Calculated properties

Be2Zr [P6/mmm]
functional: RPA@r²SCAN
ΔHf: -0.2 eV atom⁻¹

MoBr6 [R-3], under 4 GPa pressure
functional: DFT (LDA)
remark: without LO-TO splitting
highest optical phonon frequency at Γ: 247 cm^-1